At the r2SCAN level, the (100) surface of MgAgZn2 in I-4m2 (8.2 Å film) shows a DOS within ~0.2 eV of EF of 0.307 states/eV per atom.
At the HSE06 level, a (100)-oriented ordered Ta0.75Nb0.25P surface in No. 44 (4.9 Å film) shows a DOS within ~0.2 eV of EF of 0.601 states/eV per atom.
According to r2SCAN, a (101)-oriented W3B2 surface in No. 127 (8.4 Å film) has a DOS within ~0.2 eV of EF of 0.518 states/eV per atom.
At the r2SCAN level, a (10-10)-oriented AlCoTi surface in No. 194 (10.8 Å film) shows a DOS within ~0.2 eV of EF of 0.457 states/eV per atom.
According to r2SCAN+SOC, a (11-20)-oriented InCuAgAu2 surface in No. 160 (8.9 Å film) (remark: doubtful) has a DOS within ~0.2 eV of EF of 0.336 states/eV per atom.
According to r2SCAN, the (11-20) surface of Sc4Ir3Ag in R-3m (11.4 Å film) has a DOS within ~0.2 eV of EF of 0.552 states/eV per atom.
According to r2SCAN+rVV10, a (001)-oriented CoLaGe2 surface in No. 63 (12.6 Å film) has a DOS within ~0.2 eV of EF of 0.713 states/eV per atom.
According to r2SCAN+rVV10, a (110)-oriented Al5Cu2Ni2Co surface in No. 99 (8.2 Å film) has a DOS within ~0.2 eV of EF of 0.355 states/eV per atom and a largest atomic spin magnetic moment of 1.209 Bohr magnetons.